First-principles data

| Crystal | Case | Method | Remark | net Nb atom uptake per ALD cycle at 100 °C [atoms/nm²] | net Si atom uptake per ALD cycle at 100 °C [atoms/nm²] |
|---|---|---|---|---|---|
| thermal ALD of NbSi2 on Si-terminated NbSi2(10-12) using NbF5 and then Si2H6 | doses: 10 Pa for 2 s then 100 Pa for 10 s, with 5 s purges | a mean-field microkinetic model on rev-vdW-DF2 (worse than guessing on published processes) | this model missed its lab check; saturation is unsure, as dense layers rebuild the surface; self-limited growth, off the film's composition | 5.1 | 5.1 |